Computed values

[r²SCAN] brown phase BaNd2CuO5: total moment (4f moments not included) = 1 μB per formula unit, non-4f contribution to the magnetisation = 0.089 T